Calculated properties

According to optB86b-vdW, untwisted (0°) bilayer ZrSe2 in the AbC BcA registry (site order: bottom to top, uppercase = anion) (remark: not checked against measurements; sensitive to the choice of valence shells) has an energy difference ΔE from the AbC AbC configuration of 38.26 meV per unit cell and a van der Waals gap (distance between facing atomic planes) of 3.164 Å.
At the HSE06-D3(BJ) on r²SCAN+rVV10 geometries level, a parallel bilayer of PtSe2 on HfS2 midway between AbC AbC and AbC BcA stacking (atomic planes listed from the bottom, A/B/C for anions, layers strained to share one in-plane unit cell) (remark: not checked against measurements; sensitive to the layer spacing, which this method didn't relax) shows an energy difference ΔE from the AbC AbC configuration of 38.17 meV per unit cell.
At the DFT (LDA) level, a parallel bilayer of HfSe2 on ZrSe2 in AbC CaB stacking (atomic planes listed from the bottom, A/B/C for anions, layers strained to share one in-plane unit cell) (remark: not checked against measurements; rough, as the gap is nearly or fully closed) shows an energy difference ΔE from the AbC AbC configuration of 90.53 meV per unit cell, a van der Waals gap (distance between facing atomic planes) of 3.469 Å and an electrostatic potential step Δφ across the slab (vacuum above minus below) of 60.9 mV.
At the r²SCAN+rVV10 level, a parallel bilayer of SnSe2 on ZrSe2 in AbC BcA stacking (sites lettered from the bottom, anions in capitals, strained to a common lattice) (remark: not checked against measurements) shows an energy difference ΔE from the AbC AbC configuration of 16.49 meV per unit cell, a van der Waals gap (distance between facing atomic planes) of 3.198 Å, an electrostatic potential step Δφ across the slab (vacuum above minus below) of -63.3 mV, an interlayer shear mode (SM) frequency for rigid layers of 11.9 1/cm, a rigid-layer breathing mode frequency of 28.3 1/cm and an electron transfer from the bottom layer to the top layer of 1.93 ×10¹² cm⁻².
According to optB86b-vdW, a parallel bilayer of SnSe2 in AbC CaB stacking (site order: bottom to top, uppercase = anion) (remark: not checked against measurements; sensitive to the choice of valence shells) has an energy difference ΔE from the AbC AbC configuration of 101.44 meV per unit cell and a van der Waals gap (distance between facing atomic planes) of 3.740 Å.
At the optB86b-vdW level, a parallel bilayer of HfSe2 in AbC CaB stacking (site order: bottom to top, uppercase = anion) (remark: not checked against measurements; sensitive to the choice of valence shells) shows an energy difference ΔE from the AbC AbC configuration of 86.88 meV per unit cell and a van der Waals gap (distance between facing atomic planes) of 3.626 Å.
According to r²SCAN+rVV10, a parallel bilayer of PtS2 on HfS2 with its upper layer shifted 5/12 of the cell's long diagonal from AbC CaB stacking (sites lettered from the bottom, anions in capitals, strained to a common lattice, AbC AbC is at 1/3) (remark: not checked against measurements) has an energy difference ΔE from the AbC AbC configuration of 13.63 meV per unit cell, a van der Waals gap (distance between facing atomic planes) of 3.032 Å and an electrostatic potential step Δφ across the slab (vacuum above minus below) of -62.1 mV.
At the r²SCAN+rVV10 level, the AbC BcA stacking configuration of the parallel PtSe2-on-SnS2 bilayer (atomic planes listed from the bottom, A/B/C for anions, layers strained to share one in-plane unit cell) (remark: not checked against measurements) shows an energy difference ΔE from the AbC AbC configuration of -7.08 meV per unit cell, a van der Waals gap (distance between facing atomic planes) of 3.058 Å, an electrostatic potential step Δφ across the slab (vacuum above minus below) of 11.1 mV, an interlayer shear mode (SM) frequency for rigid layers of 17.6 1/cm, a rigid-layer breathing mode frequency of 29.7 1/cm and an electron transfer from the bottom layer to the top layer of -1.31 ×10¹² cm⁻².
According to r²SCAN+rVV10, a parallel bilayer of PtSe2 in AbC CaB stacking (site order: bottom to top, uppercase = anion) (remark: not checked against measurements) has an energy difference ΔE from the AbC AbC configuration of 102.56 meV per unit cell and a van der Waals gap (distance between facing atomic planes) of 3.796 Å.
At the r²SCAN+rVV10 level, a parallel bilayer of PtSe2 on ZrS2 with its upper layer shifted 5/6 of the cell's long diagonal from AbC CaB stacking (sites lettered from the bottom, anions in capitals, strained to a common lattice, AbC AbC is at 1/3) (remark: not checked against measurements) shows an energy difference ΔE from the AbC AbC configuration of 56.50 meV per unit cell, a van der Waals gap (distance between facing atomic planes) of 3.423 Å and an electrostatic potential step Δφ across the slab (vacuum above minus below) of 102.2 mV.
According to DFT (LDA), untwisted (0°) bilayer HfS2 in the AbC BcA registry (site order: bottom to top, uppercase = anion) (remark: not checked against measurements) has an energy difference ΔE from the AbC AbC configuration of 36.44 meV per unit cell, a van der Waals gap (distance between facing atomic planes) of 2.988 Å, an interlayer shear mode (SM) frequency for rigid layers of 8.0 1/cm and a rigid-layer breathing mode frequency of 30.6 1/cm.